With DFT (PBEsol), we obtain for W3Ru (space group Pm-3n) a bulk elastic modulus of 327 GPa.